Simulation summary

rhombohedral GeSi13 (space group R3m) (under biaxial strain of +2% in the (0001) plane, other dimensions fixed) was studied in optB88-vdW, where its average electron effective mass equals 0.28 m0. Within PBE, orthorhombic ordered Ga0.75Al0.25As (space group Pmm2) is found to have an average electron effective mass of 0.03 m0. Within r2SCAN, rhombohedral CdO6Sc2Zn2 (space group R3m) is found to have an average electron effective mass of 0.38 m0. Within rSCAN, tetragonal ordered Hf0.5Ti0.5O2 (space group I-4m2) (+0.75% [110]/[001] shear strain) (remark: doubtful: the cells may differ in a second way, such as a distortion that only some of them made, so their differences needn't come from the stated change) is found to have an average electron effective mass of 1.05 m0. SnGeSi4 (space group P3m1) was studied in r2SCAN, where its average electron effective mass equals 0.28 m0. MgSiO3 (space group R3c) (+2.4% biaxial strain in the (0001) plane, other dimensions held) was studied in WC, where its average electron effective mass equals 0.40 m0. Within PBE+D3, tetragonal ordered Ge0.5Si2.5N4 (space group I-4) is found to have an average electron effective mass of 0.80 m0. tetragonal KMgP (space group P4/nmm) was studied in r2SCAN, where its average electron effective mass equals 0.24 m0. Within PBE, monoclinic Ag4O4PbSr (space group C2) is found to have an average electron effective mass of 0.74 m0. Within PBE, HgTe (space group P3221) (+2% biaxial strain in the (0001) plane, other dimensions held) is found to have an average electron effective mass of 0.51 m0. As measured, unstrained HgTe (cubic, F-43m) has an electron mass of 0.03 m_e. rhombohedral Al2GaO6Sc (space group R3) was studied in PBEsol, where its average electron effective mass equals 0.44 m0. hexagonal InGaO3 (space group P63/mmc) was studied in PBEsol, where its average electron effective mass equals 0.19 m0.